Simulation summary

- divanadium nitride in No. 162, interstitial O, most stable site, O taken from O2 gas: r2SCAN+rVV10 on rescaled r2SCAN geometries (remark: not checked against measurements) solution energy without ZPE correction -2.53 eV, solution energy including r2SCAN zero-point energy -2.48 eV
- W2N in I41/amd, interstitial Fe: optB86b-vdW on r2SCAN geometries (remark: not checked against measurements; the host's order may not be its lowest; a lower, disordered structure isn't counted) solution energy of Fe relative to bulk Fe 3.64 eV
- Ru2Al3 in I4/mmm, Li on Al's site, the lowest of the inequivalent sites: DFT (r2SCAN) (remark: not checked against measurements) solution energy of Li relative to bulk Li and bulk Al 1.65 eV
- vitreous ZrSiO4, one N2 molecule, at one cell's lowest site, centred 2.47 Å from the nearest atom of the undisturbed glass, closest contact N to O 2.62 Å: rev-vdW-DF2 on r2SCAN+rVV10 geometries (remark: not checked against measurements; a learned potential made the glass) binding energy of the dissolved species in the host (free gas as zero, negative if bound) 0.30 eV
- copper in No. 225, interstitial Br, most stable site, Br next to 6 Cu, host Cu displaced off the lattice sites, Br taken from Br2 gas: DFT (r2SCAN) (remark: not checked against measurements; the small cell strains the interstitial, raising its energy) solution energy without ZPE correction 5.48 eV, solution energy E_sol including zero-point energy 5.51 eV
- tantalum(IV) carbide in No. 225, I trapped at a vacancy of C, I next to 6 Ta and 12 C, including the vacancy's formation, I taken from I2 gas, removed C referred to the pure element: PBEsol on rescaled r2SCAN geometries (remark: not checked against measurements; the small cell strains the trapped impurity, raising its energy) solution energy without ZPE correction 8.83 eV, solution energy including r2SCAN zero-point energy 8.86 eV
- HfB2 in P6/mmm, Mo on Hf's site: DFT (r2SCAN) (remark: not checked against measurements; may not be converged with the cell's size) solution energy of Mo relative to bulk Mo and bulk Hf 2.56 eV
- W interstitial in a-GeS2, charge +1, Fermi level at mid-gap, mean over cells' lowest sites: DD-PBE0 on r2SCAN geometries (remark: not checked against measurements; a learned potential made the glass; charge or spin leaves the guest in some cells; the guest binds to a flaw of the glass in some cells; an electronic state is unsure) solution energy relative to an isolated W atom -7.88 eV
- niobium disilicide in No. 180, Zr-on-Si substitution: RPBE on r2SCAN geometries (remark: not checked against measurements) solution energy of Zr relative to bulk Zr and bulk Si 1.81 eV
- niobium interstitial in hydrogenated SiCN glass, 39 at.% hydrogen, charge 0, mean over cells' lowest sites: r2SCAN+rVV10 on r2SCAN geometries (remark: not checked against measurements; the glass is a bond-switching model) solution energy relative to bulk Nb 1.92 eV, solution energy relative to an isolated Nb atom -4.84 eV
- Ni interstitial in a-Al3O3N, charge -1, Fermi level at mid-gap, mean over cells' lowest sites: DFT (r2SCAN) (remark: not checked against measurements; a learned potential made the glass) solution energy relative to bulk Ni 3.81 eV, solution energy relative to an isolated Ni atom -0.79 eV
- Pt interstitial in a-Pd80Si20, relaxed from the largest voids, mean over sites: RPBE on r2SCAN geometries (remark: not checked against measurements; a learned potential made the glass) solution energy relative to bulk Pt 0.42 eV
- Rh interstitial in a-HfAl2O5, charge +3, Fermi level at mid-gap, mean over cells' lowest sites: DFT (r2SCAN) (remark: not checked against measurements; a learned potential made the glass; the glass settled further in some cells) solution energy relative to bulk Rh 4.16 eV, solution energy relative to an isolated Rh atom -1.25 eV
- titanium(IV) carbide in No. 225, Ge-on-C substitution: PBEsol on r2SCAN geometries (remark: not checked against measurements) Ge impurity formation energy, referenced to bulk Ge and diamond 3.36 eV
- hafnium(IV) carbide in No. 225, interstitial Ga: RPBE on r2SCAN geometries (remark: not checked against measurements) solution energy of Ga relative to bulk Ga 6.95 eV
- TiSi2 in Cmcm, Cd on Si's site, the lowest of the inequivalent sites: PBEsol on r2SCAN geometries (remark: not checked against measurements) solution energy of Cd relative to bulk Cd and bulk Si 1.37 eV